Calculated properties

Mg1 Pt9 V2 (P4/mmm) was studied in r²SCAN, where its average Bader charge of Mg equals 1.65 e, its average Bader charge of V equals 1.43 e and its average Bader charge of Pt equals -0.50 e.

Within r²SCAN, Ag3 Ba4 Te1 (Pm) is found to have an average Bader charge of Ba of 1.16 e, an average Bader charge of Ag of -1.08 e and an average Bader charge of Te of -1.41 e.

Within r2SCAN+rVV10, AgTe (Pnma) is found to have an average Bader charge of Ag of 0.16 e and an average Bader charge of Te of -0.16 e.

Within r²SCAN, TlSrVO4 (P212121) is found to have an average Bader charge of Tl of 0.75 e, an average Bader charge of Sr of 1.67 e, an average Bader charge of V of 2.22 e and an average Bader charge of O of -1.16 e.

Cu8 Eu3 Sn4 (P6_3mc) was studied in r²SCAN, where its average Bader charge of Eu equals 1.27 e, its average Bader charge of Cu equals -0.25 e and its average Bader charge of Sn equals -0.46 e.

Within r²SCAN, Fe4 Ge6 La11 (C2/m) is found to have an average Bader charge of La of 1.20 e, an average Bader charge of Fe of -0.64 e and an average Bader charge of Ge of -1.78 e.

Mg1 Y1 Zn11 (C2/m) was studied in r²SCAN, where its average Bader charge of Y equals 1.60 e, its average Bader charge of Mg equals 1.54 e and its average Bader charge of Zn equals -0.29 e.

Within r2SCAN+rVV10, As3 K1 Rb1 (Fmmm) is found to have an average Bader charge of Rb of 0.77 e, an average Bader charge of K of 0.78 e and an average Bader charge of As of -0.52 e.

Within r²SCAN, Y3RhIr2ZnIn2 (Amm2) is found to have an average Bader charge of Y of 1.70 e, an average Bader charge of Rh of -1.32 e, an average Bader charge of Ir of -1.93 e, an average Bader charge of Zn of -0.06 e and an average Bader charge of In of 0.07 e.

inverse Heusler Fe2CuAl was studied in r²SCAN, where its average Bader charge of Fe equals -0.33 e, its average Bader charge of Cu equals -0.91 e and its average Bader charge of Al equals 1.57 e.

Within r²SCAN, KLuBeF6 (P21/m) is found to have an average Bader charge of K of 0.91 e, an average Bader charge of Lu of 2.39 e, an average Bader charge of Be of 1.78 e and an average Bader charge of F of -0.85 e.

Mn2CoGe (Imm2) was studied in r²SCAN, where its average Bader charge of Mn equals 0.42 e, its average Bader charge of Co equals -0.22 e and its average Bader charge of Ge equals -0.62 e.

Fe2 Pt8 V1 (C2/m) was studied in r²SCAN, where its average Bader charge of V equals 1.42 e, its average Bader charge of Fe equals 0.94 e and its average Bader charge of Pt equals -0.41 e.

Within r²SCAN, Ce1 Hf7 O16 (P1) is found to have an average Bader charge of Ce of 2.41 e, an average Bader charge of Hf of 2.74 e and an average Bader charge of O of -1.35 e.

Within r²SCAN, As2 Ba1 Rh1 (Cmcm) is found to have an average Bader charge of Ba of 1.29 e, an average Bader charge of Rh of -0.35 e and an average Bader charge of As of -0.47 e.

Mg1 O5 Zr2 (Cmcm) was studied in r²SCAN, where its average Bader charge of Mg equals 1.77 e, its average Bader charge of Zr equals 2.66 e and its average Bader charge of O equals -1.42 e.

Within r2SCAN+rVV10, Bi1 C1 Ca1 La2 (P4/mmm) is found to have an average Bader charge of Ca of 1.32 e, an average Bader charge of La of 1.35 e, an average Bader charge of C of -2.11 e and an average Bader charge of Bi of -1.92 e.

Cr1 Ir5 Ti6 (Cmmm) was studied in r²SCAN, where its average Bader charge of Ti equals 1.48 e, its average Bader charge of Cr equals -0.24 e and its average Bader charge of Ir equals -1.73 e.

Within r²SCAN, S2 Sc1 Tl1 (P6_3/mmc) is found to have an average Bader charge of Tl of 0.62 e, an average Bader charge of Sc of 1.88 e and an average Bader charge of S of -1.25 e.

Mn9 Te8 (P1) was studied in r2SCAN+rVV10, where its average Bader charge of Mn equals 0.79 e and its average Bader charge of Te equals -0.88 e.

Pd13 S2 (P-1) was studied in r²SCAN, where its average Bader charge of Pd equals 0.02 e and its average Bader charge of S equals -0.16 e.

Within r²SCAN, MgPd2 (C2/m) is found to have an average Bader charge of Mg of 1.60 e and an average Bader charge of Pd of -0.80 e.

V2Ru3Pt3 (Pmmm) was studied in r²SCAN, where its average Bader charge of V equals 1.32 e, its average Bader charge of Ru equals -0.13 e and its average Bader charge of Pt equals -0.75 e.

Within r²SCAN, Ge1 Ta1 V1 (P4/nmm) is found to have an average Bader charge of Ta of 0.91 e, an average Bader charge of V of 0.61 e and an average Bader charge of Ge of -1.52 e.

Within r²SCAN, Ca12Ni6In (Im-3) is found to have an average Bader charge of Ca of 1.18 e, an average Bader charge of Ni of -1.78 e and an average Bader charge of In of -2.68 e.

Within r²SCAN, La10Sn3P3 (P-62m) is found to have an average Bader charge of La of 1.14 e, an average Bader charge of Sn of -1.85 e and an average Bader charge of P of -1.79 e.

Within r²SCAN, Ba20 O48 Rh1 Ru11 (Pm) is found to have an average Bader charge of Ba of 1.61 e, an average Bader charge of Rh of 1.32 e, an average Bader charge of Ru of 1.92 e and an average Bader charge of O of -1.14 e.

Within r²SCAN, Ca2 P1 Pd6 Si1 (Pmmn) is found to have an average Bader charge of Ca of 1.46 e, an average Bader charge of Pd of -0.55 e, an average Bader charge of Si of 0.60 e and an average Bader charge of P of -0.21 e.

Ca4 La1 Se5 (I4/mmm) was studied in r2SCAN+rVV10, where its average Bader charge of Ca equals 1.49 e, its average Bader charge of La equals 1.60 e and its average Bader charge of Se equals -1.51 e.

Within r²SCAN, Al11 Ni1 Ti4 (P4mm) is found to have an average Bader charge of Ti of 0.92 e, an average Bader charge of Ni of -1.38 e and an average Bader charge of Al of -0.21 e.

Ag5 F12 In2 (C2/m) was studied in r²SCAN, where its average Bader charge of Ag equals 0.87 e, its average Bader charge of In equals 2.19 e and its average Bader charge of F equals -0.73 e.

Li4FeRuO6 (C2) was studied in r2SCAN+U, where its average Bader charge of Li equals 0.90 e, its average Bader charge of Fe equals 1.89 e, its average Bader charge of Ru equals 2.07 e and its average Bader charge of O equals -1.26 e.